Simulation summary

cubic perovskite KNiF3 (Pm-3m); PBE; calculated least direct gap: 1.54 eV; vs experiment: band gap = 6.2 eV (cubic perovskite, approximate value)